| Compound | Symmetry | Theory | Remark | ΔHf [eV atom⁻¹] |
|---|---|---|---|---|
| MoRh2Al | P4/mmm | OFR2 | - | -0.61 |
| tetragonal LaPtSi3 | I4mm | N12 | - | -1.01 |
| CaMg3Se4 | Cm | DFT (r2SCAN) | - | -1.58 |
| tetragonal Pt4Pd6LiAu | I4/mmm | DFT (r2SCAN) | - | -0.14 |
| monoclinic NaLaTi2O6 | C2/m | DFT (r2SCAN) | - | -3.24 |
| orthorhombic SrSn4S5 | Immm | PET-OMAD-S (machine-learned potential) | - | -0.80 |
| hexagonal Ta3Sn2PbSe6 | P-62m | r2SCAN+SOC | - | -0.69 |
| monoclinic Sr4MnPdO6 | C2/m | DFT (r2SCAN) | - | -2.49 |
| rhombohedral Ga2Al3P3Sb2 | R3m | DFT (LDA) | doubtful: it includes the strain energy of another functional's geometry | -0.33 |
| tetragonal Cu2ZnPbTe4 | I-42m | PET-OMat-S (machine-learned potential) | - | -0.19 |
| tetragonal Au2CdSnTe4 | I-42m | r2SCAN+SOC | doubtful: it includes the strain energy of another functional's geometry | -0.19 |
| trigonal Zr3Se5Te | P3m1 | BEEF-vdW | - | -1.26 |
| Sc2GeSnO6 | R3 | DFT-PBEsol | - | -2.44 |
| tetragonal MgNi2B2 | I4/mmm | DFT (LDA) | - | -0.30 |
| trigonal KHgInBr6 | P312 | rVV10 | doubtful: it includes the strain energy of another functional's geometry | -1.13 |
| monoclinic In3AlN2SbP | Cm | DFT-PBEsol | - | 0.01 |
| trigonal Zr3TiBi2P2 | P3m1 | PET-OMat-S (machine-learned potential) | - | -0.90 |
| tetragonal GdCuMnGe2 | I-4m2 | PET-OMat-S (machine-learned potential) | - | -0.47 |
| trigonal In2GaAl3As6 | P31m | r2SCAN+D3(BJ) | doubtful: it includes the strain energy of another functional's geometry | -0.48 |
| tetragonal PtIrAl2 | I-4m2 | DFT-PBEsol | - | -0.75 |
| orthorhombic SrYCuSe3 | Cmcm | PET-OMat-S (machine-learned potential) | - | -1.56 |
| tetragonal SrCu2S2 | I4/mmm | DFT-PBEsol | - | -0.96 |
| tetragonal Cu2InMnSe4 | I-42m | DFT-PBEsol | - | -0.32 |
| trigonal Ti3VAl2C2 | P3m1 | OFR2 | - | -0.75 |
| tetragonal Ca2IrGaN | P4/mmm | r2SCAN+SOC | - | -0.64 |
| Au6TeO6 | R-3 | DFT (r2SCAN) | doubtful | -0.19 |
| tetragonal Ba3Ti2O6 | I4/mmm | DFT (r2SCAN) | - | -3.10 |
| rhombohedral CsIrS2 | R-3m | DFT (r2SCAN) | - | -0.81 |
| rhombohedral Na2RbRhCl6 | R3 | hybrid DFT (HSE06) | - | -1.52 |
| cubic MgZrPdAl | F-43m | DFT (r2SCAN) | - | -0.50 |
| hexagonal Ti4C2PSe | P-6m2 | MACE-MPA-0 (machine-learned potential) | - | -1.04 |
| tetragonal NaSbTe2 | P4mm | PET-OMat-S (machine-learned potential) | - | -0.41 |